DFT results

Q: What does GGA-PBEsol give for Cs2SiCl2F4 (space group I4/mmm) (remark: doubtful: the cell and its end members may not have kept one structure)?
A: The alloy formation enthalpy from the Fm-3m parent compounds Cs2SiF6 and Cs2SiCl6 is 9.773 meV per atom.